DFT results

With r2SCAN ΔSCF on r2SCAN+rVV10 geometries, we obtain for a C atom (bonded to 3 H and Zn; one of 2 alike) of gaseous dimethylzinc (ZnMe2) (isolated molecule) (remark: its lab check passed, but lacked some of these elements) a C 1s CEBE (vs. vacuum, calibrated to one measured line) of 289.56 eV, a C 1s core-level shift with respect to C bound to 4 H atoms in gaseous CH4 of -1.28 eV, an initial-state C 1s chemical shift referenced to C bonded to 4 H atoms in the free CH4 molecule of -0.27 eV and a final-state term of ΔBE(C 1s) vs. gas-phase CH4 (reference C bonded to 4 H) of -1.01 eV.

With ωB97X-D3(BJ), we obtain for gaseous Si(CH3)3(OC(CH3)(CHC(CH3)(O))) a net dipole moment of 4.16 D.

Calculations on an O atom (bonded to 2 In, 1 Ga and 1 Zn; 3.93 Å from the defect) at interstitial H (charge -1; as H on metal; nearest metals Zn at 1.6 Å, In at 1.8 Å, Zn at 3.0 Å, Ga at 3.2 Å and In at 3.3 Å) in amorphous InGaZnO4 (cooled at 270 K/ps) with r²SCAN (remark: not checked against measurements; a learned potential made the glass; usually not the lowest form at this charge; includes a lasting rearrangement of the glass; without the cell's charged background, about 0.2 eV higher per unit of positive charge; with the core hole its sign may differ) yield an O 1s BE shift (initial state only) vs. mean O BE of the defect-free film of -0.20 eV and a ΔE_B(O 1s, initial state) with respect to the same site in the defect-free cell of -0.14 eV.

With HSE, we obtain for a-In-Ga-O (In:Ga = 1:5) containing an O_i defect (at a site where it rests at charge 0 as a peroxide ion, with O bonded to Ga at 1.94 Å, Ga at 1.95 Å, and O bonded to Ga at 1.94 Å) (remark: a learned potential made the glass; not checked against measurements, and a related check on crystals missed; one site in one model; includes a lasting rearrangement of the glass) an ε(0/2−) − E_v of 1.54 eV.